Simulation summary

1. Cd5 Se3 Te2 in Imm2, #44: DFT-r2SCAN (remark: without LO-TO splitting) highest optical phonon frequency at Γ 188 1/cm
2. Al1 S4 W1 in Cmmm, #65, +5.4% shear deformation between [100] and [001]: DFT-r2SCAN (remark: without LO-TO splitting) highest optical phonon frequency at Γ 471 1/cm
3. Cs1 F6 Hf1 K1 in P312, #149: PET-MAD-S 1.6 (machine-learned potential) (remark: without LO-TO splitting) highest optical phonon frequency at Γ 568 1/cm
4. Be1 Se4 Zn3 in I-42m, #121: PET-MAD-S 1.6 (machine-learned potential) (remark: without LO-TO splitting) highest optical phonon frequency at Γ 474 1/cm
5. SnSiC in P-3m1, +3% uniaxial strain along [1-100], other dimensions held: DFT-HSE06 (remark: without LO-TO splitting) highest optical phonon frequency at Γ 877 1/cm
6. F1 H4 Li5 in R-3m, #166: DFT-r2SCAN (remark: without LO-TO splitting) highest optical phonon frequency at Γ 1150 1/cm
7. Sc4Pd3PtBi4 in P-43m: PET-OMat-S (machine-learned potential) (remark: without LO-TO splitting) highest optical phonon frequency at Γ 216 1/cm
8. Au2 Rh1 Y1 in P4/mmm, #123: PET-OMAD-S (machine-learned potential) (remark: without LO-TO splitting) highest optical phonon frequency at Γ 195 1/cm
9. Ca1 O4 Sn3 in P-62c, #190: MACE-MPA-0 (machine-learned potential) (remark: without LO-TO splitting) highest optical phonon frequency at Γ 571 1/cm
10. L12 Cu3Al: DFT-PBEsol (remark: without LO-TO splitting) highest optical phonon frequency at Γ 303 1/cm
11. Cd3 Mg2 Se1 Te4 in I-4m2, #119, P = 2 GPa: DFT-PBEsol (remark: without LO-TO splitting) highest optical phonon frequency at Γ 277 1/cm
12. Ga1 In2 N4 Y1 in Pm, #6: DFT-HSE06 (remark: without LO-TO splitting) highest optical phonon frequency at Γ 653 1/cm
13. C2 V1 W2 in Immm, #71: SevenNet-l3i5 (machine-learned potential) (remark: without LO-TO splitting) highest optical phonon frequency at Γ 619 1/cm
14. Cr1 Ga1 in P2_13, #198: PET-OMat-S (machine-learned potential) (remark: not the ground state; without LO-TO splitting) highest optical phonon frequency at Γ 278 1/cm
15. Hf1 Se2 Te2 Ti1 in Pm, #6, with the lattice vectors of HfZrSe2Te2: r²SCAN+D3(BJ) (remark: without LO-TO splitting) highest optical phonon frequency at Γ 252 1/cm
16. CdHgZn2S4 in P-42m: PET-OMat-S+D3(BJ) (machine-learned potential) (remark: without LO-TO splitting) highest optical phonon frequency at Γ 304 1/cm